Calculated properties

DFT (r2SCAN) predicts that Se-decorated O vacancy near the interface of amorphous SiO2 on amorphous InGaZnO4 (0.8 Å from interface 1 on the amorphous InGaZnO4 side) (remark: one site in one model; a lower structure may be missing; not checked against measurements) has a passivation reaction energy (negative if exothermic) exchanging atoms with trigonal Se (Fermi level at mid-gap of amorphous InGaZnO4) of 0.86 eV and a reaction energy of defect + H2Se → passivated defect + H2 (negative if exothermic), Fermi level at mid-gap of amorphous InGaZnO4 of 0.70 eV.